DFT results

DD-PBE0 on HSE06 geometries gives a titanium-for-zirconium substitution (Ti(Zr)) in monoclinic zirconium oxide (charge -2, spin 1, about C1 symmetry, nucleus: Zr with 7 O at 1.98 to 2.32 Å, 3.93 Å from the atom with the most spin) (remark: not checked against measurements) a quadrupolar coupling constant of ⁹¹Zr of -33.4 MHz.